Crystal  Space group  Case  Functional  Computed band gap [eV]  lab value
cubic RuFeIrSi (110) surface  F-43m, #216  8.3 Å film  HSE  0.0  -
hexagonal Y$_{3}$AuAl$_{3}$Si$_{2}$ (10-10) surface  P-62m, #189  6.0 Å film  HSE  0.0  -
monoclinic Cd$_{2}$SnO$_{4}$ (010) surface  C2/m, #12  8.2 Å film  mBEEF  1.3  -
Te-I (0001) surface  -  11.9 Å film  GGA-PBEsol  0.2  bulk Te (hexagonal, P3121): band gap 0.33 eV
monoclinic La$_{4}$N$_{2}$O$_{3}$  C2/m, #12  -  mBEEF  2.2  -
rhombohedral MgPbS$_{2}$ (11-20) surface  R-3m, #166  9.7 Å film  HSE  1.3  -
monoclinic Hf$_{2}$Mo$_{3}$Si$_{4}$ (010) surface  P2$_{1}$/c, #14  13.4 Å film  rev-vdW-DF2  0.0  -
tetragonal Pt$_{4}$Pd$_{3}$Sb (100) surface  I4/mmm, #139  7.9 Å film  HSE  0.0  -